DFT results

HfTiN2 (space group R-3m), (10-11) surface, ending in half a plane of Ti over N by r²SCAN → perpendicular relaxation of the outermost titanium atoms away from the slab's central plane -0.33 angstrom
cubic FeNi7 (space group Fm-3m), (110) face, top layer half a layer of Ni, then FeNi3 by r²SCAN → perpendicular relaxation of the outermost nickel atoms away from the slab's central plane -0.15 angstrom
Heusler Pd2MnAl, (110) face, top layer Pd2MnAl, then Pd2MnAl by r²SCAN → perpendicular relaxation of the outermost manganese atoms away from the slab's central plane 0.11 angstrom, perpendicular relaxation of the outermost palladium atoms away from the slab's central plane -0.12 angstrom, perpendicular relaxation of the outermost aluminum atoms away from the slab's central plane -0.05 angstrom
PtS (space group P42/mmc), (001) surface, ending in half a plane of Pt over S by r²SCAN → perpendicular relaxation of the outermost platinum atoms away from the slab's central plane -1.80 angstrom
C14H16Ag2F6N6O8S2 (space group C2/m), (100) surface, ending in 2 H over 2 C and ON2 by r2SCAN+rVV10 → perpendicular relaxation of the outermost hydrogen atoms away from the slab's central plane -0.02 angstrom
monoclinic Lu2SiO5 (space group P21/c), (100) face, top layer O, then LuO by r²SCAN → perpendicular relaxation of the outermost oxygen atoms away from the slab's central plane -0.15 angstrom
rhombohedral Li3Ga2 (space group R-3m), (01-12) face, top layer half a layer of Li, then Li and Ga by r²SCAN → perpendicular relaxation of the outermost lithium atoms away from the slab's central plane -0.20 angstrom
orthorhombic SiO2 (space group Ibam), (011) face, top layer O, then Si by r²SCAN → perpendicular relaxation of the outermost oxygen atoms away from the slab's central plane -0.02 angstrom
orthorhombic Ca4PNSe (space group Cmcm), (001) face, top layer half a layer of Ca, then Ca2PNSe by r²SCAN → perpendicular relaxation of the outermost calcium atoms away from the slab's central plane -0.36 angstrom
GdAuIn (space group P-62m), (10-10) surface, ending in Gd over Au by r²SCAN → perpendicular relaxation of the outermost gadolinium atoms away from the slab's central plane -0.18 angstrom
cubic Rh2CuGe (space group Fm-3m), (110) face, top layer Rh2CuGe, then Rh2CuGe by r²SCAN → perpendicular relaxation of the outermost rhodium atoms away from the slab's central plane -0.10 angstrom, perpendicular relaxation of the outermost copper atoms away from the slab's central plane 0.15 angstrom, perpendicular relaxation of the outermost germanium atoms away from the slab's central plane -0.02 angstrom
Au2InSn (space group Pmmn), (011) surface, ending in In over 2 Au by r²SCAN → perpendicular relaxation of the outermost indium atoms away from the slab's central plane 0.01 angstrom
alpha-TiCr2, (111) face, top layer half a layer of Cr, then Ti by r²SCAN → perpendicular relaxation of the outermost chromium atoms away from the slab's central plane -0.29 angstrom
monoclinic Pb2Ti4O9F2 (space group C2/m), (010) face, top layer Pb2Ti4O9F2, then Pb2Ti4O9F2 by r²SCAN → perpendicular relaxation of the outermost titanium atoms away from the slab's central plane -0.14 angstrom, perpendicular relaxation of the outermost fluorine atoms away from the slab's central plane 0.15 angstrom, perpendicular relaxation of the outermost lead atoms away from the slab's central plane -0.10 angstrom
rhombohedral NaLa6OsI12 (space group R-3), (10-10) face, top layer I, then I, I, La, I, La, I, I, La and NaOs by r2SCAN+rVV10 → perpendicular relaxation of the outermost iodine atoms away from the slab's central plane -0.01 angstrom
Sc2GeS (space group R-3m), (10-11) surface, ending in half a plane of S over Sc by r²SCAN → perpendicular relaxation of the outermost sulfur atoms away from the slab's central plane -0.08 angstrom